Ru(EtCp)(dmpd) adsorbed on Ru(0001) precovered with 5.0 O per nm², 1.59 nm² cell, dmpd: 2,4-dimethylpentadienyl / rev-vdW-DF2 / shortest bond from adsorbate H to surface Ru: 1.98 Å / longest Ru-C bond length within the adsorbate: 2.23 Å / longest C-C bond length within the adsorbate: 1.53 Å